Simulation summary

ωB97M-V/SMD//B3LYP-D4 with no outer waters gives the aqueous [Sn(C5H7O2)(H2O)2]⁺ ion (distorted seesaw, singlet, ligand bound by 2 carbonyl O; ligand, in any protonation state: acetylacetonate) a Wiberg bond order from Sn to the ligand's carbonyl O of 0.46 and a WBI for the Sn–O_water bond of 0.23.